wurtzite aluminum nitride in P63mc, nearest-neighbor Ga_Al–N_i pair, charge +3, atom: Al with 5 N at 1.84 to 2.30 Å and 3 Al at 2.59 to 2.60 Å, 2.3 Å from the defect by PBEsol ΔSCF on r²SCAN geometries (remark: such values missed their lab check, which had only other elements) => Al 2p core-level binding energy shift from the defect-free crystal 1.66 eV
a-HfO2/a-Al2O3 stack, Al atom (bonded to 5 O at 1.71 to 2.10 Å; 3.3 Å from the defect's centre; 0.9 Å into the amorphous Al2O3 from the interface) at an O vacancy with added F (charge +1; 0.1 Å into the amorphous Al2O3 from the interface) in a stack by HSE06 ΔSCF (remark: atoms' shifts narrowly missed their lab check; one small model of the interface; includes a wider rearrangement of the stack; atoms move off their sites; the frozen core made Al's shifts 12% off in test molecules) => Al 2p chemical shift from the average binding energy in the bulk-like region of the amorphous Al2O3 in the absence of the defect -0.38 eV
Si3N4 on polar Al0.25Ga0.75N surfaces, Al atom (bonded to 4 N at 1.87 to 1.93 Å; 2.0 Å from the defect's centre; 3.1 Å into the Al0.25Ga0.75N from the interface at the N face (000-1) of Al0.25Ga0.75N) at interstitial H (charge +1; 5.1 Å into the Al0.25Ga0.75N from the interface at the N face (000-1) of Al0.25Ga0.75N) in a stack by PBEsol ΔSCF on HSE06 geometries (remark: atoms' shifts narrowly missed their lab check; one small model of the interface; the frozen core made Al's shifts 12% off in test molecules) => Al 2p binding energy shift referenced to the average in the interior of defect-free Al0.25Ga0.75N 0.54 eV, aluminum 2p chemical shift excluding final-state screening, referred to the average photoemission line inside the Al0.25Ga0.75N without the defect 0.56 eV, ΔE_B(Al 2p), final-state component, referred to the average line inside the Al0.25Ga0.75N in the defect-free structure -0.02 eV
amorphous Al2O3 on β-Ga2O3(-201), Al atom (bonded to 4 O at 1.78 to 1.91 Å and 1 Al at 2.75 Å; 1.8 Å from the defect's centre; 4.0 Å into the amorphous Al2O3 from the interface) at an O vacancy (charge 0; 2.6 Å into the amorphous Al2O3 from the interface) in a stack by PBEsol ΔSCF on HSE06 geometries (remark: atoms' shifts narrowly missed their lab check; one small model of the interface; the glass has partly ordered; the frozen core made Al's shifts 12% off in test molecules) => Al 2p chemical shift relative to the same atom in the absence of the defect -0.23 eV, contribution of initial-state effects to the aluminum 2p XPS shift compared with the same atom without the defect 0.22 eV, Al 2p chemical shift due to final-state effects, relative to the same atom in the defect-free system -0.45 eV
coherent epitaxial film of Al0.25Ga0.75As on the (001) surface of GaAs, Al atom (bonded to 1 Ga at 2.41 Å and 3 As at 2.46 Å; bonded to the added Ga; 3.5 Å into the Al0.25Ga0.75As from the interface) at Ga on As's site (charge -1; spin moment 1 μB; 4.9 Å into the Al0.25Ga0.75As from the interface) in a stack by PBEsol ΔSCF on HSE06 geometries (remark: atoms' shifts narrowly missed their lab check; one small model of the interface; the alloy is an ordered stand-in; the mean of any spin-split line; not converged with the cell's size; the frozen core made Al's shifts 12% off in test molecules) => Al 2p binding energy shift referenced to the average in the interior of defect-free Al0.25Ga0.75As -0.92 eV
rhombohedral perovskite lanthanum aluminate, Hf_Al, charge +1, atom: Al with 6 O at 1.90 to 1.91 Å, 5.4 Å from the defect by r²SCAN ΔSCF (remark: such values missed their lab check, which had only other elements) => Al 2p core-level binding energy shift from the defect-free crystal 0.09 eV, Al 2p BE shift due to initial-state effects, relative to the perfect lattice 0.09 eV, ΔE_B(Al 2p) due to final-state effects (vs. the pristine host) 0.00 eV